DFT results

Calculations on an O atom (bonded to 1 C at 1.34 Å and 1 Si at 1.64 Å with an angle of 139°; bonded to the added C; 1.3 Å into the amorphous SiO2 from the interface) at interstitial C (charge -1; spin moment 1 μB; 1.2 Å into the amorphous SiO2 from the interface) in a stack of SiO2 on 4H-SiC(1-100) with HSE06 hybrid DFT (remark: one small model of the interface) yield an intrinsic-atomic-orbital (IAO) charge of O (ground state) of -0.58 e.

Calculations on an O atom (bonded to 1 Si at 1.67 Å and 2 Hf at 2.15 to 2.21 Å; 2.3 Å from the defect's centre; 0.5 Å into the amorphous SiO2 from the SiO2/HfO2 interface nearest the channel's upper face) at an O vacancy (charge +1; spin moment 1 μB; 1.5 Å into the amorphous HfO2 from the SiO2/HfO2 interface nearest the channel's upper face) in a stack of (110) silicon with HfO2 over an interlayer of SiO2 with HSE06 hybrid DFT (remark: one small model of the interface) yield an intrinsic-atomic-orbital (IAO) charge of O (ground state) of -0.85 e.

Calculations on an O atom (bonded to 1 Zn at 1.91 Å and 2 In at 2.04 to 2.14 Å; 5.2 Å from the defect's centre; 5.3 Å into the amorphous InGaZnO4 from the interface) at a Ga vacancy with added 2 H (charge +2; spin moment 1 μB; 2.3 Å into the amorphous InGaZnO4 from the interface) in a stack of amorphous HfO2 on amorphous InGaZnO4 with HSE06 hybrid DFT (remark: one small model of the interface; includes a wider rearrangement of the stack; atoms move off their sites) yield an intrinsic-atomic-orbital (IAO) charge of O (ground state) of -1.00 e.

With HSE06 hybrid DFT, we obtain for an O atom (bonded to 3 Hf at 2.00 to 2.14 Å; 2.7 Å from the defect's centre; 5.0 Å into the amorphous HfO2 from the interface) at interstitial H (charge +1; 5.7 Å into the amorphous HfO2 from the interface) in a stack of amorphous HfO2 on amorphous InGa3Zn2O8 (remark: one small model of the interface; includes a wider rearrangement of the stack) an intrinsic-atomic-orbital (IAO) charge of O (ground state) of -0.74 e.